Computed values

[r2SCAN] MoNb3Ta2W6 [Immm, #71]: volume = 16.6 Å³/atom
[PBEsol] Nb16VZr [C2/m, #12]: volume = 17.4 Å³/atom